First-principles data

We ran r²SCAN on Zr4Co3Ir (space group Pmmm) and found that its single-crystal elastic constant C44 is 66.6 GPa, its single-crystal elastic constant C55 is 67.7 GPa and its single-crystal elastic constant C66 is 69.6 GPa.
When C13H15ClN2O4 (space group P-1, no. 2) is calculated with HSE06, the calculated smallest direct band-gap energy E_g,dir is 2.60 eV and the calculated E_gap with SO coupling is 2.54 eV.
We ran r²SCAN on CaMgAmNbO6 (space group Pc) and found that its distance to the convex hull is 16 meV/atom, its E_coh is 6.13 eV atom⁻¹, its volumetric mass density is 6.83 g/cm3 and its ΔH_f (incl. SOC) is -3.186 eV atom⁻¹.
When Co2RhPt (space group I4/mmm) is calculated with r²SCAN, the Co-site μ_spin magnitude (incl. SOC) is 2.25 μ_B, the Rh-site μ_spin magnitude (incl. SOC) is 0.88 μ_B, the Pt-site μ_spin magnitude (incl. SOC) is 0.43 μ_B and the total spin mag. moment incl. SO coupling is 5.58 μB per formula unit.
We ran r²SCAN on FeMn3Ge2 (space group Ibam, no. 72) and found that its DOS(E_F) is 0.70 per eV per atom.
When Cu2Gd4O (space group I4/mmm, no. 139) is calculated with r²SCAN, the heat of formation is -0.91 eV atom⁻¹.
We ran r2SCAN+rVV10 on Sn-119 Mossbauer data on SnP2O3Cl8 (space group P-1, no. 2) and found that its Sn isomer shift relative to CaSnO3 or SnO2 is 0.37 mm/s, its nuclear quadrupole splitting of Sn is -0.56 mm/s, its tin electric field gradient (V_zz) is 6.63 ×10²¹ V/m² and its EFG asymmetry (Sn) is 0.38.
We ran r²SCAN on Ir3Fe13 (space group P4/mmm, no. 123) (remark: metallic, and in good metals electrons carry most of the heat) and found that its B/G is 2.22, its speed of sound (longitudinal) is 5.51 km/s, its S-wave velocity V_S is 2.92 km/s, its average sound velocity is 3.27 km/s, its T_Debye is 419 K and its minimal lattice thermal conductivity (k_min) is 1.2 W/(m·K).
When Zr3Ni2RhAl3 (space group P-62m) is calculated with r²SCAN, the imaginary part of the dielectric constant due to interband transitions at 0.5 eV is 57, the imaginary part of the dielectric constant due to interband transitions at 0.75 eV is 27, the imaginary part of the dielectric constant due to interband transitions at 1 eV is 22, the imaginary part of the dielectric constant due to interband transitions at 1.25 eV is 22, the imaginary part of the dielectric constant due to interband transitions at 1.5 eV is 24 and the imaginary part of the dielectric constant due to interband transitions at 2 eV is 27.
We ran r²SCAN on MnP-type MoAs (space group Pnma) and found that its compression modulus is 179 GPa.
When PuCs2O4 (space group I4/mmm, no. 139) is calculated with r2SCAN+U, the heat of formation is -2.44 eV atom⁻¹.
When C36H36Fe2O2S2Sn (space group P1, no. 1) is calculated with r2SCAN + spin-orbit coupling, the valence-band spin splitting is 1 meV and the CB spin splitting is 6 meV.
When InCu5Sc12 (space group Immm, no. 71) is calculated with r²SCAN, the DOS(E_F) is 0.71 per eV per atom.
We ran r²SCAN on GaAu6Y (space group C2/m, no. 12) and found that its volume per atom is 18.5 A^3/atom.
We ran r²SCAN on NiCu3 (space group R-3m) and found that its nickel electric field gradient (V_zz) is 1.08 ×10²¹ V/m², its EFG asymmetry (Ni) is 0.00, its absolute value of eQV_zz/h at the nickel nucleus is 4.23 MHz, its Ni NQR frequency ν_NQR (highest line) is 2.11 MHz, its copper electric field gradient (V_zz) is -1.01 ×10²¹ V/m² and its EFG asymmetry (Cu) is 0.25.
When AlAuMg (space group P-62m, no. 189) is calculated with r²SCAN, the maximum ρλ over the transport axes is 12.8 ×10⁻¹⁶ Ω m².